Calculated properties

Calculations on Bi substituting for Ge in LaRh6Ge3As (P-6m2) (1 in 9) with HSE yield a substitution energy of 1.82 eV. With r²SCAN+SOC, we obtain for substitutional La on the Y site in AlSc2Y (No. 123) (1 of 8 replaced) a substitution energy of 0.23 eV. Calculations on substitutional Pb on the Si site in CsCl-type RuSi (1 of 16 replaced) with rev-vdW-DF2 yield a substitution energy of 4.38 eV. Calculations on substitutional Ni on the Pd site in Ag2PdY3 (No. 123) (1 of 4 replaced) with vdW-DF-C09 (remark: doubtful: it includes the strain energy of another functional's geometry) yield a substitution energy of 1.09 eV. Calculations on substitutional Ta on the Ti site in Cu2Ti (No. 227) (1 of 8 replaced) with HSE yield a substitution energy of 0.79 eV. With vdW-DF-cx, we obtain for substitutional Pb on the Zn site in wurtzite ZnSe (1 of 18 replaced) (remark: doubtful: it includes the strain energy of another functional's geometry) a substitution energy of 1.50 eV. Calculations on substitutional Ni on the Mn site in L21 AlRh2Mn (1 of 8 replaced) with GGA-PBEsol yield a substitution energy of 0.54 eV. With r²SCAN+rVV10, we obtain for Ga substituting for Zn (site 2 of 3) in CsCdZn3As3 (Pmm2) (1 in 12) (remark: doubtful) a substitution energy of 0.39 eV. With r²SCAN+D3(BJ), we obtain for Al substituting for Sn (site 4 of 6) in Sn2GeSi (Pm) (1 in 12) a substitution energy of 0.14 eV. Calculations on Ru substituting for Mo in TaWMoN3 (P3) (1 in 6) with r²SCAN yield a substitution energy of 0.19 eV. Calculations on substitutional Au on the Pt site in PtNb7 (No. 166) (1 of 4 replaced) with r²SCAN-L (remark: doubtful: it includes the strain energy of another functional's geometry) yield a substitution energy of 1.33 eV. With MACE-MPA-0 (machine-learned potential), we obtain for substitutional Se on the Te site in MnPd2Te4 (No. 141) (1 of 16 replaced) a substitution energy of -0.05 eV. With r²SCAN, we obtain for Cu substituting for Ga in zinc-blende GaAs (F-43m) (1 in 16) a substitution energy of 1.96 eV. Calculations on substitutional Pb on the Sn site in Sn2PtTi6 (No. 189) (1 of 6 replaced) with GGA-PBEsol yield a substitution energy of 0.90 eV. Calculations on substitutional Zr on the Fe site (next to 4 Fe and 4 Si) in Fe3Si (No. 225) (1 of 24 replaced) with BEEF-vdW (remark: doubtful: it includes the strain energy of another functional's geometry) yield a substitution energy of 1.29 eV. Calculations on P substituting for S in Cs2WSBr5 (I4mm) (1 in 4) with GGA-PBEsol yield a substitution energy of 1.40 eV. Calculations on substitutional Cu on the Pd site in InPd4Sr (No. 216) (1 of 16 replaced) with r²SCAN+rVV10 yield a substitution energy of 0.29 eV. With GGA-PBEsol, we obtain for Ni substituting for Zn (site 1 of 2) in ZnAs2 (P21/c) (1 in 8) (remark: doubtful) a substitution energy of 0.52 eV. Calculations on Pb substituting for Cr in MgCr3VS8 (R3m) (1 in 6) with MACE-MPA-0 (machine-learned potential) yield a substitution energy of 1.81 eV. With r²SCAN, we obtain for Fe substituting for Cu in Cu2HgSnTe4 (I-42m) (1 in 8) a substitution energy of 0.63 eV. With HSE, we obtain for Ta substituting for Sn (3-fold site) in Sn3O4 (P21/c) (1 in 12) (remark: doubtful: it includes the strain energy of another functional's geometry) a substitution energy of 0.54 eV. With AM05, we obtain for a substitutional Hg impurity in hcp Al (1 of 48 replaced) (remark: doubtful: it includes the strain energy of another functional's geometry) a substitution energy of 0.58 eV. With HSE, we obtain for substitutional Zn on the Ga site (site 2 of 3) in Ga4PdPt3Y2 (No. 21) (1 of 12 replaced) a substitution energy of 0.48 eV. With optB88-vdW, we obtain for substitutional Au on the Rh site in Al3CuCoRh (No. 5) (1 of 4 replaced) (remark: doubtful: it includes the strain energy of another functional's geometry) a substitution energy of 1.69 eV. With optB88-vdW, we obtain for substitutional In on the Si site in Ag2SrSiTe4 (No. 23) (1 of 4 replaced) (remark: doubtful: it includes the strain energy of another functional's geometry) a substitution energy of -0.50 eV. With PET-OMat-S+D3(BJ) (machine-learned potential), we obtain for substitutional Tl on the In site (site 2 of 3) in Al3Ga2In3P8 (No. 8) (1 of 6 replaced) a substitution energy of 0.95 eV. With r²SCAN, we obtain for Cd substituting for Ga in Li8Rh4AlGa3 (P-43m) (1 in 6) a substitution energy of 1.11 eV. With r²SCAN+rVV10, we obtain for Te substituting for I in CaMn2I6 (P-31m) (1 in 18) a substitution energy of 1.99 eV. With r²SCAN, we obtain for substitutional vanadium on the Cr site in CrCoO4 (No. 15) (1 of 6 replaced) (remark: doubtful: the cells may be in different spin or electronic states, so their differences needn't come from the stated change) a substitution energy of -1.12 eV. Calculations on substitutional Fe on the Rh site in RhV7 (No. 229) (1 of 4 replaced) with r²SCAN+rVV10 yield a substitution energy of 1.20 eV. With SG4, we obtain for substitutional Tl on the In site (2-fold site) in In3Ir (No. 136) (1 of 24 replaced) (remark: doubtful: it includes the strain energy of another functional's geometry) a substitution energy of 0.50 eV. Calculations on Ta substituting for Zr (13-fold site) in Zr6RuBi2 (P31m) (1 in 18) with DFT-LDA (remark: doubtful: it includes the strain energy of another functional's geometry) yield a substitution energy of 1.53 eV.